{"formula": "beta-Ga₂O₃", "sg": "C2/m, #12", "case": "F–vacancy defect pair (F_O–Va_Ga), on the Ga site with 4 O neighbours at a mean 1.84 Å and the O site with 3 Ga neighbours at a mean 1.91 Å, net spin 3 μB at charge +1 and 2 μB at charge 0, in a metastable form at charge 0", "xc": "HISS", "remark": "the spin is unsure; the host also self-traps holes; such values missed their lab check", "E_em for hole capture at q = 0 (vertical, if radiative) [eV]": 0.30, "vertical photoionisation energy for hole release from charge state +1 [eV]": 3.26}
{"formula": "reaction HfHCpCl* → HfH(Cp)* + Cl* on Hf/N-terminated HfN(100)", "xc": "RPBE//rev-vdW-DF2", "remark": "this method puts whole depositions too far uphill", "ΔE_rxn (species adsorbed separately) [eV]": 0.30}
{"formula": "an interstitial O2 molecule in amorphous Ga-Zn oxide (Ga:Zn = 5:1)", "case": "at a site beside a void where it rests at charge 0 as a triplet O2 molecule, with O bonded to no metal, and O bonded to no metal", "xc": "DD-PBE0", "remark": "a learned potential made the glass; not checked against measurements, and a related check on crystals missed; one site in one model", "E_CBM - E(2-/0) [eV]": 1.50, "E_CBM - E(-/0) [eV]": 1.42, "E_CBM - E(2-/-) [eV]": 1.59}
{"formula": "reactant complex of the gas-phase protolysis TaH3Cp2 + HI → TaH3CpI + CpH", "case": "singlet", "xc": "ωB97X-D3(BJ)", "Ta–C distance (bond broken in the reaction) [Å]": 2.38, "MBO(Ta–C) for the bond broken during the reaction": 2.06, "H–I distance (bond broken in the reaction) [Å]": 1.67, "MBO(H–I) for the bond broken during the reaction": 0.79, "Ta–I distance (bond formed in the reaction) [Å]": 4.30, "MBO(Ta–I) for the bond formed during the reaction": 0.10}